## slab model of the orthorhombic Pca21 ZrO2 (011) surface (free-standing, 12 cation layers), P ∥ c, F⁻(ads) on the P+ face and substitutional F_O on the P− face, 1 of each per 38 Å² cell
r2SCAN+rVV10 results
remark: not checked against measurements
interlayer relaxation between cation layers 7 and 8 relative to the bulk (numbered from the positive polar surface): -0.5 %
interlayer relaxation between cation layers 8 and 9 relative to the bulk (numbered from the positive polar surface): 0.8 %
interlayer relaxation between cation layers 9 and 10 relative to the bulk (numbered from the positive polar surface): -1.4 %
interlayer relaxation between cation layers 10 and 11 relative to the bulk (numbered from the positive polar surface): 4.4 %
interlayer relaxation between cation layers 11 and 12 relative to the bulk (numbered from the positive polar surface): -9.6 %

## Pbcn Hf0.5Zr0.5O2 (011) slab in vacuum (8 cation layers), indices defined for lattice constants 4.9, 5.7, 5.2 Å, hafnium and zirconium occupying alternate planes, nothing adsorbed
r2SCAN+rVV10 results
remark: this method missed its lab check
percentage change from bulk in the separation of cation layers 7 and 8 (labelled from the surface whose vacuum level is higher): -19.2 %